Computed values

Within N12, the (001) surface of Pt<sub>6</sub>Ni<sub>2</sub>Al (No. 12) (7.7 Å thick film) is found to have a work function of 4.95 eV.
Within r²SCAN, a (110) film of Co3Pt2Al (about 8 Å thick ({110} on the underlying tetragonal axes), with Ti for the outermost Al) (remark: doubtful) is found to have a work function of 4.71 eV.
Within r2SCAN+rVV10, the (11-20) surface of Ni<sub>2</sub>In<sub>3</sub> (No. 164) (8.7 Å thick film) is found to have a work function of 4.48 eV.
The (100) surface of Zr<sub>2</sub>Pt<sub>2</sub>Ga (No. 15) (8.8 Å thick film) was studied in r²SCAN, where its work function equals 3.92 eV.
The (110) surface of CaYAuSn (No. 216) (12.9 Å thick film) was studied in mBEEF, where its work function equals 3.49 eV.
The (001) surface of WAlO<sub>4</sub> (No. 14) (10.0 Å thick film) was studied in PBEsol, where its work function equals 4.16 eV.
A film with its surfaces parallel to the (110) planes of TaNbVW (approx. thickness 11 Å, Mo instead of the outermost Nb) was studied in HSE06, where its work function equals 4.75 eV.
Within vdW-DF-cx, the (10-10) surface of Mg6MnGa2 (P-62m) (6.9 Å film) (remark: not the ground state) is found to have a work function of 3.91 eV.
The (100) surface of FeRhCo<sub>2</sub> (No. 119) (5.4 Å thick film) was studied in PBEsol, where its work function equals 4.81 eV.
The (10-11) surface of Pd2AuBi4 (R-3m) (11.8 Å film) was studied in mBEEF, where its work function equals 4.31 eV.
Within WC, the (110) surface of BaSr<sub>3</sub>Pd (No. 36) (14.8 Å thick film) (remark: doubtful: the cells may differ in a second way, such as a distortion that only some of them made, so their differences needn't come from the stated change) is found to have a work function of 1.09 eV.
The (110) surface of ScTiNi<sub>2</sub> (No. 123) (4.3 Å thick film) was studied in BEEF-vdW, where its work function equals 3.66 eV.
A (100) film of MgHfBi (about 11 Å thick ({110} on the underlying tetragonal axes), with Al for the outermost Mg) was studied in optPBE-vdW, where its work function equals 4.28 eV.
Within r²SCAN, the (010) surface of La6PAs5 (C2/m) (6.5 Å film) is found to have a work function of 3.42 eV.
Within SG4, the (10-10) surface of Pd<sub>6</sub>AlSn<sub>2</sub> (No. 189) (18.2 Å thick film) is found to have a work function of 4.50 eV.
The (110) surface of V<sub>3</sub>Ir (No. 225) (8.4 Å thick film) was studied in HSE06, where its work function equals 4.83 eV.
Within BLYP, a film with its surfaces parallel to the (11-20) planes of SrAgCu (approx. thickness 11 Å, Pd instead of the outermost Ag) is found to have a work function of 2.48 eV.
Within r²SCAN, the (11-20) surface of Cs<sub>2</sub>TcF<sub>6</sub> (No. 164) (9.3 Å thick film) is found to have a work function of 4.23 eV.
Within r²SCAN, the (110) surface of ScTiPd<sub>2</sub> (No. 123) (8.9 Å thick film) is found to have a work function of 3.74 eV.
The (10-10) surface of V<sub>3</sub>Mo<sub>2</sub>Cr<sub>4</sub> (No. 164) (10.8 Å thick film) was studied in r²SCAN, where its work function equals 4.01 eV.
Within HSE12s, the neutral V<sub>S</sub> defect (3-fold site) in a sheet of TiSnSSe<sub>3</sub> (supercell size: 36 atoms) (remark: doubtful) is found to have a work function of 5.45 eV.
Within PBEsol, the (11-20) surface of HfTi<sub>2</sub>C<sub>2</sub> (No. 166) (6.3 Å thick film) is found to have a work function of 3.34 eV.
Within vdW-DF-cx, a film with its surfaces parallel to the (100) planes of W<sub>2</sub>RuNi (film thickness ca. 8 Å, Miller indices {110} in the underlying tetragonal lattice, Ir substitution at the outermost Ni positions) is found to have a work function of 4.53 eV.
Within PBEsol, the (10-10) surface of UHg<sub>2</sub> (No. 191) (17.6 Å thick film) is found to have a work function of 4.52 eV.
Within r²SCAN, the (10-10) surface of La<sub>3</sub>BiSe<sub>2</sub> (No. 164) (3.8 Å thick film) is found to have a work function of 3.91 eV.
Within r²SCAN, the (110) surface of Sr<sub>2</sub>MgAg (No. 123) (5.5 Å thick film) is found to have a work function of 2.42 eV.
Within r²SCAN, the (100) surface of Nb<sub>3</sub>WMo<sub>6</sub> (No. 11) (15.0 Å thick film) is found to have a work function of 3.57 eV.
The (0001) surface of Mg4Rh2Ag3 (P-3m1) (8.4 Å film) was studied in HSE06, where its work function equals 4.08 eV.
Within r²SCAN, the (10-10) surface of EuHgPb (P63mc) (12.9 Å film) is found to have a work function of 4.21 eV.
The (110) surface of V<sub>3</sub>Mo (No. 225) (8.5 Å thick film) was studied in PBEsol, where its work function equals 4.75 eV.
Within PBEsol, the (11-20) surface of ordered Sr<sub>0.5</sub>Ca<sub>0.5</sub>ZnSi (No. 164) (10.5 Å thick film) is found to have a work function of 3.57 eV.
The (100) surface of ScHf2Si2 (P4/mbm) (10.5 Å film) was studied in r²SCAN, where its work function equals 3.69 eV.